At the LAK on r2SCAN geometries level, an O atom (bonded to 2 Ga and 2 Zn at 1.88 to 2.09 Å) in amorphous Ga-Zn-O with Ga:Zn = 5:1 (quenched structure 3, no defects) (remark: such values missed their lab check; a learned potential made the glass) shows a quadrupole coupling C_Q of ¹⁷O of 1.88 MHz. At the LAK on r2SCAN geometries level, an O atom (bonded to 2 Ga and 1 Zn; 3.42 Å from the defect) at an O vacancy holding one H (charge +1; as H on metal; the missing O was bonded to 2 In, 1 Ga and 1 Zn; nearest metals Ga at 1.6 Å, Zn at 2.1 Å, In at 2.4 Å, In at 2.5 Å and Ga at 3.2 Å) in amorphous phase of In-Ga-Zn-O with 4:1:1 cation stoichiometry (remark: such values missed their lab check; a learned potential made the glass) shows a quadrupole coupling C_Q of ¹⁷O of 4.84 MHz. According to r2SCAN, an O atom (bonded to 1 Ga and 3 Zn; 3.43 Å from the defect) at an O vacancy with one H 3.4 Å away (charge -1; as H on metal; the missing O was bonded to 3 In and 1 Ga; the metals nearest to the vacant site are Ga at 1.5 Å, Zn at 1.9 Å, Ga at 2.2 Å, Zn at 3.2 Å and Ga at 3.3 Å) in InGaZnO₄ in the amorphous state (remark: such values missed their lab check; a learned potential made the glass; metals trap two of the electrons, and in HSE06 such forms are almost never as stable as charge +1) has a quadrupole coupling C_Q of ¹⁷O of -2.38 MHz and a field-gradient asymmetry η of 0.78. At the HSE06 on r2SCAN geometries level, an O atom (neighbours Ga at 1.88 Å (which has 4 O), In at 2.10 Å (5 O), In at 2.12 Å (5 O); 3.07 Å from the defect) at an O vacancy holding one H (charge -1; as H on metal; the missing O was bonded to 2 In and 1 Ga; nearest metals Ga at 1.9 Å, In at 2.2 Å, In at 2.3 Å, In at 3.0 Å and In at 3.6 Å) in amorphous In-Ga-O with In:Ga = 2:1 (remark: such values missed their lab check; a learned potential made the glass; it may ionize in a larger cell; metals trap two of the electrons, and in HSE06 such forms are almost never as stable as charge +1; includes a lasting rearrangement of the glass) shows a quadrupole coupling C_Q of ¹⁷O of 4.57 MHz and a field-gradient asymmetry η of 0.08. According to HSE06 on r2SCAN geometries, an O atom (bonded to 3 In and 1 Zn; 2.97 Å from the defect) at an O vacancy holding one H (charge -1; as H on metal; the missing O was bonded to 3 In; nearest metals In at 1.8 Å, In at 2.3 Å, In at 2.5 Å, Zn at 2.9 Å and Ga at 3.0 Å) in amorphous phase of In-Ga-Zn-O with 2:3:1 cation stoichiometry (remark: such values missed their lab check; a learned potential made the glass; metals trap two of the electrons, and in HSE06 such forms are almost never as stable as charge +1) has a quadrupole coupling C_Q of ¹⁷O of -3.24 MHz. According to r2SCAN, an O atom (bonded to 3 In and 1 Ga; 3.95 Å from the defect) at an O vacancy with one H 4.0 Å away (charge -1; as H on metal; the missing O was bonded to 2 In and 2 Zn; the metals nearest to the vacant site are In at 1.3 Å, In at 1.7 Å, In at 2.8 Å, Zn at 3.8 Å and Ga at 3.8 Å) in amorphous In-Ga-Zn oxide (In:Ga:Zn = 3:1:2) (remark: such values missed their lab check; a learned potential made the glass; metals trap two of the electrons, and in HSE06 such forms are almost never as stable as charge +1) has a quadrupole coupling C_Q of ¹⁷O of -2.02 MHz and a field-gradient asymmetry η of 0.84. According to r2SCAN, an O atom (bonded to 1 In and 3 Zn; 3.54 Å from the defect) at an O vacancy holding one H (charge +1; as H on metal; the missing O was bonded to 2 In and 2 Zn; nearest metals Zn at 2.0 Å, Zn at 2.0 Å, In at 2.2 Å, In at 2.9 Å and Zn at 3.2 Å) in amorphous In-Zn-O with In:Zn = 1:5 (remark: such values missed their lab check; a learned potential made the glass; the sign means little, as η is near 1) has a quadrupole coupling C_Q of ¹⁷O of -2.27 MHz and a field-gradient asymmetry η of 0.92. At the r2SCAN level, an O atom (bonded to 3 Ga; 3.44 Å from the defect) at interstitial H (charge -1; as H on metal; nearest metals Ga at 1.5 Å, Ga at 2.5 Å, Ga at 2.8 Å, Ga at 3.0 Å and Ga at 3.2 Å) in Ga₂O₃ in the amorphous state (remark: such values missed their lab check; a learned potential made the glass; usually not the lowest form at this charge; includes a lasting rearrangement of the glass) shows a quadrupole coupling C_Q of ¹⁷O of 5.47 MHz and a field-gradient asymmetry η of 0.77. According to r2SCAN, an O atom (bonded to 2 Ga and 1 Zn; 3.03 Å from the defect) at an O vacancy (charge +2; the missing O was bonded to 3 Ga; nearest metals Ga at 1.8 Å, Ga at 2.2 Å, Ga at 2.5 Å, Zn at 2.9 Å and Zn at 3.8 Å) in amorphous Ga-Zn oxide (Ga:Zn = 1:1) (remark: such values missed their lab check; a learned potential made the glass; includes a lasting rearrangement of the glass) has a quadrupole coupling C_Q of ¹⁷O of -4.71 MHz and a field-gradient asymmetry η of 0.88. According to HSE06 on r2SCAN geometries, an O atom (bonded to 3 Ga; 3.28 Å from the defect) at an O vacancy with one H 3.4 Å away (charge +1; as H on metal; the missing O was bonded to 1 In and 3 Ga; the metals nearest to the vacant site are Ga at 1.8 Å, Ga at 2.0 Å, Ga at 2.2 Å, In at 2.7 Å and Ga at 3.3 Å) in amorphous In-Ga-O with In:Ga = 1:2 (remark: such values missed their lab check; a learned potential made the glass) has a quadrupole coupling C_Q of ¹⁷O of 5.42 MHz. At the LAK on r2SCAN geometries level, an O atom (bonded to 1 In and 3 Zn at 1.89 to 2.27 Å) in amorphous phase of In-Ga-Zn-O with 2:1:3 cation stoichiometry (quenched structure 3, no defects) (remark: such values missed their lab check; a learned potential made the glass) shows a quadrupole coupling C_Q of ¹⁷O of 1.74 MHz. At the r2SCAN with semicore states level, an O atom (bonded to 1 Ga and 2 Zn at 1.83 to 1.96 Å) in amorphous Ga-Zn-O with Ga:Zn = 2:1 (quenched structure 7, no defects) (remark: such values missed their lab check; a learned potential made the glass) shows a quadrupole coupling C_Q of ¹⁷O of 5.30 MHz. At the r2SCAN with semicore states level, an O atom (bonded to 1 Ga and 3 Zn at 1.83 to 2.26 Å) in amorphous Ga-Zn-O with Ga:Zn = 1:2 (quenched structure 4, no defects) (remark: such values missed their lab check; a learned potential made the glass; the sign means little, as η is near 1) shows a quadrupole coupling C_Q of ¹⁷O of 3.76 MHz. According to HSE06 on r2SCAN geometries, an O atom (bonded to 1 In and 2 Ga; 2.57 Å from the defect) at interstitial H (charge +1; as a hydroxyl; nearest metals Ga at 2.4 Å, In at 2.8 Å, Ga at 2.8 Å, Ga at 3.0 Å and In at 3.1 Å) in amorphous phase of In-Ga-Zn-O with 1:4:1 cation stoichiometry (remark: such values missed their lab check; a learned potential made the glass) has a quadrupole coupling C_Q of ¹⁷O of 5.84 MHz. At the r2SCAN with semicore states level, an O atom (bonded to 2 In, 1 Ga and 1 Zn at 1.91 to 2.40 Å) in amorphous phase of In-Ga-Zn-O with 3:2:1 cation stoichiometry (quenched structure 3, no defects) (remark: such values missed their lab check; a learned potential made the glass) shows a quadrupole coupling C_Q of ¹⁷O of 4.43 MHz. At the LAK on r2SCAN geometries level, an O atom (bonded to 2 In and 1 Ga; 2.96 Å from the defect) at interstitial H (charge -1; as H on metal; nearest metals In at 1.7 Å, Ga at 1.8 Å, Ga at 2.5 Å, Zn at 3.1 Å and Ga at 3.4 Å) in amorphous In-Ga-Zn oxide (In:Ga:Zn = 1:2:1) (remark: such values missed their lab check; a learned potential made the glass; usually not the lowest form at this charge; includes a lasting rearrangement of the glass) shows a quadrupole coupling C_Q of ¹⁷O of 4.37 MHz.